Compound, Symmetry, System, Functional, Remark, Result
gaseous Ga2(C7H17N2O)2(Me)4 in the saturated vapor over solid Ga2(C7H17N2O)2(Me)4 (C7H17N2O has SMILES CN(C)CC([O-])CN(C)C), -, "molecular crystal, space group P-1, 1 formula unit per primitive cell, hypothetical packing copied from the In analogue, an ordered model of a disordered crystal", PBE0-D4//rev-vdW-DF2, "the same calculation in rev-vdW-DF2 missed its lab check on differences between like compounds; melting and decomposition are ignored; this method overstates metal-organics' vapor pressures, on average over tenfold", mole fraction x at the 1 Torr vapor-pressure temperature 0.073
diamond cubic Si, Fd-3m, "gallium–indium defect pair (Ga_{Si}–In_{Si}), net spin 1 μB at charge -1 and 0 μB at charge -2", DD-r2SCAN, the pair isn't bound at some charges, charge-state transition level (1−/2−) referenced to the VBM 1.08 eV; charge-state transition level (1−/2−) under the CBM 0.07 eV
TiSi2, P6_222, "C40 structure, in shear on (0001) along [-12-10], other stresses relaxed", r²SCAN, -, small-strain shear modulus 101 GPa
Al(C2H5)3 adsorbate on Al/Ni-terminated NiAl(110) with a preadsorbed iPr-dad density of 1.2 nm⁻², -, "1.64 nm² cell, iPr-dad: 1,4-diisopropyl-1,4-diazabutadiene", RPBE//rev-vdW-DF2, the same calculation in rev-vdW-DF2 missed its lab check on clean surfaces, ΔE_ads (negative for stable adsorption) 1.14 eV
zinc-blende BN, -, "interstitial iron atom (Fe_{i}), charge +1, 1 unpaired electron", r²SCAN, -, separation between the iron atom and each of its 2 nearest boron atoms 1.79 Å; Fe–B distance (3rd nearest B atom) 1.82 Å; separation between iron and its 4th closest neighboring boron atom 1.83 Å; separation between the iron atom and each of its 2 nearest nitrogen atoms 1.89 Å; Fe–N distance (3rd nearest N atom) 1.94 Å; separation between iron and its 4th closest neighboring nitrogen atom 1.96 Å
F-decorated (0001) Σ7 twist GB in HCP Ru, -, 0.75 solute atoms per nm², RPBE, the same calculation in r2SCAN missed its lab check, "impurity segregation energy at its preferred segregation site, relative to its preferred site in bulk ruthenium (negative if bound) -1.51 eV"
monoclinic HfO2, -, "substitutional selenium on the oxygen site (Se_{O}), charge +1, spin 1/2, on the O site with 3 Hf at a mean 2.08 Å, about C1 symmetry, nucleus: O with 4 Hf at 2.13 to 2.32 Å, 2.93 Å from the atom with the most spin", r2SCAN on HSE06 geometries, this charge is never the stable one; in a test radical the isotropic part was over 25% off the all-electron value, isotropic part of the ¹⁷O hyperfine tensor -10.3 MHz; ¹⁷O anisotropic hfi parameter (A∥ − a)/2 -3.15 MHz
SiH2Cl* on Mo3Si(110) (Si-terminated) with 8.9 Cl per nm² pre-adsorbed, -, 1.35 nm² cell, RPBE//rev-vdW-DF2, the same calculation in rev-vdW-DF2 missed its lab check on clean surfaces, "E_form (ref. SiH4(g), HCl(g), H2(g)) 1.17 eV; shift in adsorption energy vs. the clean surface (positive if weaker) 2.52 eV"
Ge(100)-(2×1):H with one H per dimer atom, -, "etch step (*Ge)2(*GeH)Ge• + HCl(g) → (*Ge)2(*GeH)GeCl + H(g) (the dangling bond taking Cl from HCl), 1.28 nm² cell", r2SCAN+rVV10, "its k-points omit Γ, so the gap may be too wide", lowest unoccupied energy level of the slab relative to vacuum after the reaction step and removal of any gaseous product -3.83 eV
clean AlN(10-10) surface, -, "neutral P atom on N's site, 1.23 nm² cell", rev-vdW-DF2//r2SCAN+rVV10, r2SCAN+rVV10 missed its lab check, "E(top layer) − E(layer 6) -2.95 eV; segregation energy from the 6th to the 2nd atomic layer, negative if favorable -0.85 eV; subsurface segregation energy from layer 6 to layer 3, negative if favored -0.45 eV; segregation energy from the sixth to the fourth atomic layer, negative if favourable -0.08 eV"
non-polar orthorhombic (Pbcn) Hf0.75Zr0.25O2 with Ga on 6.25% of the cation sites and compensating vacancies on 1.56% of the O sites, -, "stress-free, one quasi-random Hf23Zr7Ga2O63 cell", GGA-PBEsol, not checked against measurements, minimum pseudocubic lattice parameter 4.925 Å; intermediate pseudocubic lattice parameter 5.174 Å; longest cell edge in the pseudocubic setting 5.657 Å
Mo2C, Pbcn, "Ge solute, rich limits set by the pure elements or spontaneous vacancies, ignoring other compounds", RPBE on r2SCAN geometries, the same calculation in r2SCAN missed its lab check, "Mo-rich equilibrium activation enthalpy of diffusion via V_Mo, with its most stable site as the zero of energy 4.75 eV; activation energy for Mo-vacancy-mediated diffusion at equilibrium under C-rich conditions, referenced to the most stable site 4.47 eV"